compound, space group, case, experimental value, method, result
tetragonal ordered CsPbI2.5Br0.5, I4/mmm, -, -, PET-OMAD-S+D3(BJ) (machine-learned potential), enthalpy of formation -1.29 eV/atom
orthorhombic NiCoGeSi, Pmm2, "(110) surface plane, film 4.4 angstroms in thickness", -, LDA, work function Φ 5.13 eV
cubic In, Im-3m, "(001) surface plane, film 11.2 angstroms in thickness", In (I4/mmm): work function 4.1 eV, r2SCAN+D4, work function Φ 3.94 eV
tetragonal ordered Sn0.5Ge0.5O, P4/nmm, "neutral interstitial O (O_{i}), 32-atom simulation cell", -, rev-vdW-DF2, computed widest band gap in the vicinity of the Fermi level 1.284 eV; computed energy separation between the highest filled and lowest empty states 1.284 eV